Calculated properties

compound & system & method & remark & initial-state Ga 1s binding-energy shift (relative to its element's mean in the defect-free film) [eV] & initial-state Ga 1s binding-energy shift (relative to the same atom without the defect) [eV] \\
\hline
a-InGaZnO4 (low density, 4.75 g/cc) & Ga atom (bonded to 4 O; 3.21 Å from the defect) at an O vacancy holding two H (charge +2; as one H on metal and a hydroxyl; the missing O was bonded to 2 In and 1 Ga; nearest metals Ga at 1.7 Å, In at 2.0 Å, In at 2.3 Å, In at 3.6 Å and Zn at 4.6 Å) & r2SCAN & not checked against measurements; a learned potential made the glass; without the cell's charged background, about 0.2 eV higher per unit of positive charge; with the core hole its sign may differ & -0.16 & 0.13 \\